First-principles data

At the ωB97M-V//ωB97X-D3(BJ) level, the ReBr₃ + Br⁻ channel of DEA to gaseous ReBr₄ (remark: not checked against measurements) shows a thermochemical threshold energy at 0 K of -0.69 eV. At the B2GP-PLYP-D3(BJ)//ωB97X-D3(BJ) level, the gas-phase dissociative electron attachment e⁻ + GeH3(NEtMe) → GeH2(NEtMe)⁻ + H (remark: not checked against measurements) shows a thermochemical threshold energy at 0 K of 1.83 eV. At the B2GP-PLYP-D3(BJ)//ωB97X-D3(BJ) level, the gas-phase dissociative ionization e⁻ + Te(tBu)F → TeF⁺ + tBu + 2 e⁻ (remark: not checked against measurements) shows a thermochemical threshold energy at 0 K of 11.23 eV. At the r²SCAN-D4//ωB97X-D3(BJ) level, the gas-phase dissociative electron attachment e⁻ + IrOF2 → IrOF⁻ + F (remark: not checked against measurements) shows a thermochemical threshold energy at 0 K of 1.16 eV. According to ωB97M-V//ωB97X-D3(BJ), the electron-induced dipolar dissociation of gaseous GeF₂Br into F⁻ and GeFBr⁺ (remark: not checked against measurements) has a thermochemical threshold energy at 0 K of 10.08 eV. At the ωB97M-V//ωB97X-D3(BJ) level, the electron-induced dipolar dissociation of gaseous AlCl(OSiH₃) into Cl⁻ and Al(OSiH₃)⁺ (remark: not checked against measurements) shows a thermochemical threshold energy at 0 K of 8.22 eV. At the B2GP-PLYP-D3(BJ)//ωB97X-D3(BJ) level, the gas-phase dissociative ionization e⁻ + TeH(OMe) → Te(OMe)⁺ + H + 2 e⁻ (remark: not checked against measurements) shows a thermochemical threshold energy at 0 K of 10.75 eV. According to ωB97M-V//ωB97X-D3(BJ), the gas-phase dissociative ionization e⁻ + TiF4(NHMe2) → TiF3(NHMe2)⁺ + F + 2 e⁻ (remark: not checked against measurements) has a thermochemical threshold energy at 0 K of 12.23 eV.